{"formula": "gas-phase dissociation IrCp(PH3) → Ir(PH3) + Cp", "xc": "r2SCAN-D4//ωB97X-D3(BJ)", "remark": "not checked against measurements", "bond dissociation energy (BDE) at 0 K [eV]": 3.27}